## AsGa₄In₂P₅ in P3m1, No. 156, Cd incorporated on the Ga sublattice (site 2 of 4), 1 of 16 replaced
DFT-LDA results
remark: doubtful: it includes the strain energy of another functional's geometry
energy of substitution: 1.18 eV

## Cu₂InRh in P4/mmm, No. 123, Ge incorporated on the In sublattice, 1 of 8 replaced
r²SCAN+SOC results
remark: doubtful: it includes the strain energy of another functional's geometry
energy of substitution: 0.03 eV

## NbO₈TaTi₂ in Cm, No. 8, Cl incorporated on the O sublattice (site 1 of 8), 1 of 32 replaced
r2SCAN meta-GGA results
remark: doubtful: two programs disagree under PBEsol
energy of substitution: 3.11 eV

## 2H-BaNiO₃ in P6₃/mmc, No. 194, Au incorporated on the Ni sublattice, 1 of 6 replaced
WC results
remark: doubtful: it includes the strain energy of another functional's geometry
energy of substitution: 4.35 eV

## chalcopyrite CuGaS₂ in I4̄2d, No. 122, Na incorporated on the Ga sublattice, 1 of 8 replaced
PET-OMat-S (machine-learned potential) results
energy of substitution: 0.81 eV

## GeO₆Sr₂Zr in Fm3̄m, No. 225, Sb incorporated on the Ge sublattice, 1 of 4 replaced
HSE06 hybrid DFT results
remark: doubtful: it includes the strain energy of another functional's geometry
energy of substitution: 4.02 eV

## S₂Te₄Zr₃ in P3m1, No. 156, Nb incorporated on the Zr sublattice (site 2 of 3), 1 of 12 replaced
SevenNet-l3i5 (machine-learned potential) results
remark: doubtful: it includes the strain energy of another functional's geometry
energy of substitution: 1.41 eV

## F₆Li₂MgMn in R3, No. 146, Pb incorporated on the Li sublattice (site 1 of 2), 1 of 8 replaced
GGA-PBEsol results
energy of substitution: 5.36 eV

## AsNb in I4₁md, No. 109, Pt incorporated on the As sublattice, 1 of 18 replaced
GGA-PBEsol results
remark: doubtful
energy of substitution: 2.63 eV

## Ga₄Zr₅ in P6₃/mcm, No. 193, Hg incorporated on the Ga sublattice (8-fold site), 1 of 16 replaced
HSE06 hybrid DFT results
energy of substitution: 1.15 eV

## AlB2-type B₂Ta in P6/mmm, No. 191, Au incorporated on the Ta sublattice, 1 of 24 replaced
GGA-PBEsol results
energy of substitution: 5.26 eV

## AuSb in R3̄m, No. 166, Sn incorporated on the Sb sublattice, 1 of 14 replaced
r2SCAN meta-GGA results
energy of substitution: -0.16 eV

## A-type Y2O3 in P-3m1, Ti substituting for Y, 1 in 18
PET-OMat-S (machine-learned potential) results
energy of substitution: 1.94 eV

## kyanite (Al₂O₅Si) in P1̄, No. 2, Cu incorporated on the Si sublattice (site 2 of 2), 1 of 8 replaced
MS-PBEl results
remark: doubtful: it includes the strain energy of another functional's geometry
energy of substitution: 9.71 eV

## Ba₄Mg₃ in I4/mmm, No. 139, Sr incorporated on the Ba sublattice (4-fold site), 1 of 20 replaced
r2SCAN meta-GGA results
energy of substitution: 0.00 eV

## SrZnBiF in P4/nmm, Se substituting for Bi, 1 in 8
DFT-LDA results
remark: doubtful: it includes the strain energy of another functional's geometry
energy of substitution: -0.88 eV

## Ba3Y4O9 in R3, K substituting for Y (site 2 of 4), 1 in 8
GGA-PBEsol results
energy of substitution: 8.56 eV

## PtS in P4₂/mmc, No. 131, In incorporated on the Pt sublattice, 1 of 16 replaced
HSE06 hybrid DFT results
remark: doubtful: it includes the strain energy of another functional's geometry
energy of substitution: 0.96 eV

## AuLaYZn in F4̄3m, No. 216, Ag incorporated on the Au sublattice, 1 of 8 replaced
r²SCAN+SOC results
remark: doubtful: it includes the strain energy of another functional's geometry
energy of substitution: 1.14 eV

## CCs in Pnma, No. 62, B incorporated on the C sublattice (6-fold site), 1 of 16 replaced
HSE06 hybrid DFT results
energy of substitution: 2.30 eV

## S₄Se₄Sn₃Ti in Pm, No. 6, Al incorporated on the Sn sublattice (site 3 of 3), 1 of 6 replaced
r²SCAN+D3(BJ) results
energy of substitution: -0.68 eV

## tetragonal P₂Zn₃, vanadium incorporated on the Zn sublattice (site 3 of 3), 1 of 24 replaced
GGA-PBEsol results
energy of substitution: 0.68 eV

## Ca₂CuP₂Pd in P6̄m2, No. 187, Zr incorporated on the Ca sublattice, 1 of 18 replaced
PET-OMat-S (machine-learned potential) results
energy of substitution: 0.10 eV

## NiCo2Ge2 in P-6m2, Pd substituting for Ni, 1 in 6
r2SCAN meta-GGA results
remark: not the ground state
energy of substitution: 0.80 eV

## Zr5GeSb3 in P63/mcm, Al substituting for Ge, 1 in 4
r2SCAN meta-GGA results
energy of substitution: 0.69 eV

## SSn in P2₁/m, No. 11, Te incorporated on the S sublattice, 1 of 16 replaced
r2SCAN meta-GGA results
remark: doubtful: it includes the strain energy of another functional's geometry
energy of substitution: 0.72 eV

## Pt₅Rh₆Ta in Cmmm, No. 65, Au incorporated on the Pt sublattice (site 2 of 3), 1 of 15 replaced
r2SCAN meta-GGA results
energy of substitution: 0.92 eV

## BaGe₂Rh₃ in P6/mmm, No. 191, As incorporated on the Ge sublattice, 1 of 12 replaced
optPBE-vdW results
remark: doubtful: it includes the strain energy of another functional's geometry
energy of substitution: 0.02 eV

## NTi₂Zn MAX phase, Mg incorporated on the Ti sublattice, 1 of 16 replaced
GGA-PBEsol results
energy of substitution: 1.75 eV

## MgAgAs-type LuPtSb, As incorporated on the Sb sublattice, 1 of 8 replaced
mBEEF results
energy of substitution: 0.42 eV

## NaAg2BiBr6 in R3, Zn substituting for Na, 1 in 4
GGA-PBEsol results
energy of substitution: 2.89 eV

## IPdTe in P4₂/mmc, No. 131, Co incorporated on the Pd sublattice, 1 of 8 replaced
PET-OMat-S (machine-learned potential) results
energy of substitution: 0.38 eV